Calculated properties

alpha-Al2O3 (space group No. 167), lanthanum–carbon defect pair (La_{Al}–C_{Al}), charge +2, spin 1/2, about C1 symmetry, nucleus: O with 3 Al at 1.79 to 1.98 Å, 2.08 Å from the atom with the most spin; HSE; isotropic ¹⁷O hyperfine coupling a -89.2 MHz; axial ¹⁷O hyperfine coupling b (A∥ = a + 2b) -60.2 MHz; net spin on the atom (in its Voronoi cell) 0.364 electrons; net s spin on the atom (in its PAW sphere) 0.013 electrons; net p spin on the atom (in its PAW sphere) 0.313 electrons
gas-phase reaction Mo(cyclo[CH2CHCHCHCHCHCH])(CO)2 + Si(CH3)(OSiH3)3 → Mo(cyclo[CH2CHCHCHCHCHCH])(Si(OSiH3)3)(CH3)(CO)2, second reactant: a molecular model of a methyl; surface modeled: a low-k organosilicate; transition-state theory with Eckart tunneling on ωB97M-V//ωB97X-D3(BJ) (remark: not checked against measurements); log10 of the rate constant in cm³ molecule⁻¹ s⁻¹ (100 °C, high-pressure limit) -20.4; log10 of the rate constant in cm³ molecule⁻¹ s⁻¹ (200 °C, high-pressure limit) -19.9; log10 of the rate constant in cm³ molecule⁻¹ s⁻¹ (300 °C, high-pressure limit) -19.5; log10 of the rate constant in cm³ molecule⁻¹ s⁻¹ (400 °C, high-pressure limit) -19.1
gaseous TaCl4(Me-amd), name: tetrachloro(N,N'-dimethylacetamidinato)tantalum; G0W0@ωB97X-D3(BJ)//ωB97X-D3(BJ) (remark: not checked against measurements); binding energy of occupied level 19 (counted from the highest, with levels of like energy grouped) 22.1 eV; binding energy of occupied level 20 (counted from the highest, with levels of like energy grouped) 24.0 eV; binding energy of occupied level 21 (counted from the highest, with levels of like energy grouped) 24.0 eV; binding energy of occupied level 22 (counted from the highest, with levels of like energy grouped) 24.6 eV; binding energy of occupied level 23 (counted from the highest, with levels of like energy grouped) 24.7 eV; binding energy of occupied level 24 (counted from the highest, with levels of like energy grouped) 27.6 eV
H/Si(100)-(2×1) with one H at each end of every dimer, reaction Si-H* + GaMe3 → Si-Me* + GaHMe2 (ligand's swap with surface hydrogen), calculated in a cell of 1.18 square nanometers; r2SCAN+rVV10; zero-point correction to the activation barrier (from the adsorbed state) 0.04 eV; zero-point correction to the transition-state energy (relative to the separated reactants) 0.06 eV; zero-point correction to the adsorption energy before reaction 0.02 eV; zero-point correction to the reaction energy (from the separated reactants to the separated products) 0.00 eV
F-decorated As vacancy near the interface of In0.5Ga0.5As grown pseudomorphically on InP(001), z = 0.8 Å into In0.5Ga0.5As, with z = 0 at interface 1; TASK (remark: one site in one model; one charge is only metastable; its depth differs with its charge; the same calculation in HSE06 missed its lab check); transition level above valence band of In0.5Ga0.5As (+1/0) -0.24 eV
amorphous SiO2 on amorphous InGaZnO4 (model 2), Si atom (bonded to 1 H at 1.53 Å and 3 O at 1.58 to 1.60 Å; bonded to the added H; 3.4 Å into the amorphous SiO2 from the interface) at an O vacancy with added 2 H (charge +2; 1.1 Å into the amorphous SiO2 from the interface) in a stack; r2SCAN ΔSCF on HSE06 geometries (remark: atoms' shifts narrowly missed their lab check; one small model of the interface; the frozen core made Si's shifts 12% too large in test molecules); core-level Si 2p binding-energy shift (relative to the mean line inside the amorphous SiO2 without the defect) 0.55 eV
amorphous In-Ga-Zn oxide (In:Ga:Zn = 2:3:1), Ga atom (bonded to 5 O; 3.83 Å from the defect) at an O vacancy with one H 2.5 Å away (charge -1; as H on metal; the missing O was bonded to 2 Ga and 1 Zn; the metals nearest to the vacant site are Ga at 1.4 Å, Zn at 1.6 Å, Ga at 2.9 Å, Ga at 3.4 Å and Zn at 3.4 Å); r²SCAN (remark: not checked against measurements; a learned potential made the glass; metals trap two of the electrons, and in HSE06 such forms are almost never as stable as charge +1; without the cell's charged background, about 0.2 eV higher per unit of positive charge; with the core hole its sign may differ); initial-state Ga 1s binding-energy shift (relative to its element's mean in the defect-free film) -0.66 eV; initial-state Ga 1s binding-energy shift (relative to the same atom without the defect) -0.20 eV
amorphous InZnO_x (In/Zn = 1/2), O atom (neighbours Zn at 1.98 Å (which has 4 O), In at 2.18 Å (5 O), In at 2.23 Å (6 O), Zn at 2.24 Å (3 O); 3.2 Å from the defect) at an O vacancy (charge 0; the missing O was bonded to 3 Zn; nearest metals Zn at 1.5 Å, Zn at 1.7 Å, Zn at 1.7 Å, Zn at 2.9 Å and Zn at 3.2 Å); LAK with a full core hole on r2SCAN geometries (remark: such values missed their lab check; a learned potential made the glass); shift of the onset of the O K-edge absorption (relative to the same atom without the defect) -0.31 eV; shift of the centroid of the O K-edge absorption (relative to the same atom without the defect) -0.08 eV